{"compound": "PdTa3", "space_group": "Pm-3n", "method": "LDA", "volume [Å³ per atom]": 16.5}
{"compound": "In3ZnSr2", "space_group": "Cm", "system": "lattice parameters set to Sr2MgIn3 values", "method": "HSE06", "calculated band gap [eV]": 0.00}
{"compound": "Cd5HgS4Te2", "space_group": "P3m1", "method": "r²SCAN", "lowest optical phonon at the zone centre (negative if imaginary) [cm⁻¹]": 18.95}
{"compound": "K2MoOF5", "space_group": "I4mm", "method": "BEEF-vdW", "remark": "without LO-TO splitting", "highest zone-center phonon [cm⁻¹]": 926}
{"compound": "ZnTe", "system": "biaxially strained by +0.75% in the (111) plane", "method": "r²SCAN", "mean lattice thermal conductivity at 300 K [W/(m K)]": 18.73, "lattice thermal conductivity across the c axis at 300 K [W/(m K)]": 18.18, "lattice thermal conductivity along the c axis at 300 K [W/(m K)]": 19.85, "mean lattice thermal conductivity at 300 K with a single isotope of each element [W/(m K)]": 19.54, "experiment": "unstrained ZnTe (F-43m): thermal conductivity 0.18 W/(cm K) (300 K, lattice part); unstrained ZnTe (cubic, F-43m): thermal conductivity 0.18 W/(cm K) (300 K)"}
{"compound": "Al3Cu2NiTiY2", "space_group": "Amm2", "method": "r²SCAN", "formation energy [eV per atom]": -0.46}
{"compound": "PbCaSSe", "space_group": "R3m", "method": "HSE06", "volume [Å³ per atom]": 26.5}
{"compound": "WCaF6", "space_group": "Fm-3m", "method": "LDA", "bulk modulus [GPa]": 79}
{"compound": "Au3Ba2", "space_group": "R-3m", "method": "HSE06", "volume [Å³ per atom]": 32.8}
{"compound": "HfSi3O8", "space_group": "C2/m", "method": "PBEsol", "bulk modulus [GPa]": 273}
{"compound": "Cd4S3Se", "space_group": "Pmm2", "method": "r²SCAN+D4", "remark": "without LO-TO splitting", "highest zone-center phonon [cm⁻¹]": 292}
{"compound": "AlB3N4", "space_group": "P-43m", "system": "+3% strain applied along the [111] axis", "method": "PET-OMAD-S (machine-learned potential)", "volume [Å³ per atom]": 7.1}
{"compound": "Co6VMnSi4", "space_group": "C2/m", "method": "PBEsol+SOC", "magnetic moment [μB per atom]": 0.76}
{"compound": "M-fergusonite NbLuO4", "system": "+1.6% strain applied along the [100] axis", "method": "PBEsol", "volume [Å³ per atom]": 11.7}
{"compound": "SnCaN2", "space_group": "I-42d", "method": "PET-OMat-S (machine-learned potential)", "remark": "doubtful: it relaxed to a cell whose proportions differ from the given one's by over 8%", "volume [Å³ per atom]": 16.6}
{"compound": "ilmenite-type TiZnO3", "space_group": "R-3", "method": "PBEsol", "volume [Å³ per atom]": 10.3}
{"compound": "RuW", "space_group": "Pm-3m", "method": "r²SCAN", "remark": "doubtful", "magnetic moment [μB per atom]": 0.59}
{"compound": "Nb3KCs2O9", "space_group": "P3m1", "method": "PBEsol", "volume [Å³ per atom]": 14.1}
{"compound": "V2MoFe", "space_group": "Fm-3m", "system": "on the lattice of V2CrFe", "method": "PBEsol", "magnetic moment [μB per atom]": 0.00}
{"compound": "Ta3Be2", "space_group": "P4/mbm", "method": "LDA", "density of states within about 0.2 eV of the Fermi level [states/eV per atom]": 0.828}
{"compound": "Ga2CO", "space_group": "P-4m2", "method": "PBEsol", "volume [Å³ per atom]": 12.1}
{"compound": "AlBAs2", "space_group": "R3m", "system": "biaxially strained by +2% in the (0001) plane", "method": "PET-MAD-S 1.6+D3(BJ) (machine-learned potential)", "volume [Å³ per atom]": 18.6}
{"compound": "La4GaPS2", "space_group": "P2/m", "method": "r²SCAN+SOC", "volume [Å³ per atom]": 27.7}
{"compound": "Hg3ZnMg2Se3Te3", "space_group": "Cm", "method": "PET-MAD-S 1.6 (machine-learned potential)", "formation energy [eV per atom]": -0.64}
{"compound": "Li2KRbSe2", "space_group": "P4mm", "system": "biaxially strained by -3% in the (110) plane", "method": "r²SCAN", "volume [Å³ per atom]": 24.4}
{"compound": "Zn6HfMg2", "space_group": "P6/mmm", "method": "r²SCAN", "phonon-limited resistivity at 300 K [μΩ cm]": 27.6}
{"compound": "GaInSb2", "space_group": "R3m", "method": "SevenNet-l3i5 (machine-learned potential)", "remark": "without LO-TO splitting", "highest zone-center phonon [cm⁻¹]": 174}
{"compound": "CdLi2SiTe4", "space_group": "I-42m", "method": "r²SCANh", "calculated smallest direct gap [eV]": 2.195}
{"compound": "TiSi3C4", "space_group": "P3m1", "method": "GFN1-xTB (tight binding)", "remark": "without LO-TO splitting", "highest zone-center phonon [cm⁻¹]": 790}
{"compound": "ZrHfFe2Mn2Si4", "space_group": "C222", "system": "shear strain of +1.8% between the [010] and [001] directions", "method": "PBEsol", "density of states within about 0.2 eV of the Fermi level [states/eV per atom]": 0.610, "spin polarisation near the Fermi level [%]": -33.32, "largest spin moment on one atom [μB]": 1.923, "energy relative to the unstrained cell [meV/atom]": 1.319, "shear stress [GPa]": 1.759}
{"compound": "Pb2CdSe3", "space_group": "P-3m1", "method": "r²SCAN", "formation energy [eV per atom]": -0.66}
{"compound": "CdCsP", "space_group": "P6_3/mmc", "method": "vdW-DF3-opt1", "bulk modulus [GPa]": 32}